Computed values

ωB97X-D3(BJ) run on the gas-phase protolysis MgCp2 + CH3OH → Mg(CH3O)Cp + CpH finished: newly formed Mg–O bond distance in product 1 = 1.77 Å, Mg–O Mayer bond order in the first product (new bond) = 0.80, Hirshfeld charge q(Mg) in the first product = 0.61 e, H-C bond length in the second product (bond formed by the reaction) = 1.11 Å, Mayer's bond order for the new hydrogen-carbon bond in the second-listed product = 0.92